| Formula | Symmetry | Case | Method | Remark | Result |
|---|---|---|---|---|---|
| AlMn2Si | No. 123 | - | DFT-r2SCAN | - | unit-cell parameter a 2.919 Å; c-axis lattice parameter 5.466 Å; density ρ 5.881 g/cm³; nearest-neighbor distance averaged over all atoms 2.444 Å; smallest interatomic separation 2.410 Å |
| Co3Ta | No. 194 | substitutional Cu impurity at the Co site, 1 out of 18 | SOGGA11 | doubtful: it includes the strain energy of another functional's geometry | ΔE_sub 0.52 eV |
| Ga5AgMg4(110) surface | No. 123 | 4.2-Å-thick slab | DFT-HSE06 | doubtful: it includes the strain energy of another functional's geometry | surface energy σ 0.70 J/m² |
| In2MgPo4(101) surface | No. 121 | 11.4-Å-thick slab | DFT-r2SCAN | - | E_vac − E_VBM 5.12 eV |